Calculated properties

compound & symmetry & method & surface selenium vacancy formation energy [eV] \\
\hline
Y2Th4SnSe12 & No. 2 & r2SCAN+rVV10 & 2.48 \\